Calculated properties

Crystal  Space group  Case  Method  Remark  Result
CsCl-type CaPd  Pm-3m  -  PET-OMat-S (machine-learned potential)  -  E_f -0.66 eV atom⁻¹
kagome KV3Sb5  -  In at the Sb position (3-fold site), 1 in 15  HISS  -  mean density of states in a window of roughly ±0.4 eV centred on E_F 0.417 states/eV per atom
KCdCl3  Imma  -  DFT (PBEsol)  -  a-axis length 7.199 Å; unit cell dimension b 10.05 Å; c lattice constant 7.272 Å
CeBr3  P63/m  (0001) surface plane, 12.9 Å film  MACE-MPA-0 (machine-learned potential)  -  surface energy 0.26 J/m2
RbBiF6  R-3  (11-20) surface plane, 3.9 Å film  r2SCAN+SOC  -  EA 5.79 eV
CoCuInBi  Pmc21  -  DFT (PBEsol)  -  mean density of states in a window of roughly ±0.2 eV centred on E_F 0.735 states/eV per atom; arithmetic mean of the Voigt and Reuss shear moduli 26.98 GPa; Young's modulus E in the Hill approximation 73.67 GPa; Hill-averaged Poisson ratio 0.365; polycrystalline P-wave velocity 3.474 km s⁻¹; S-wave velocity of the polycrystalline material 1.600 km s⁻¹
ScAgGa  P63/mmc  (11-20) surface, 8.9 Å film  hybrid DFT (HSE06)  -  mean density of states in a window of roughly ±0.2 eV centred on E_F 0.503 states/eV per atom
TiSn2S2Se4  P-3m1  Sc at the Ti position, 1 in 4  vdW-DF-cx  doubtful  total spin moment m_s of the cell 0.002 μ_B; max. atomic spin moment m_s 0.000 μ_B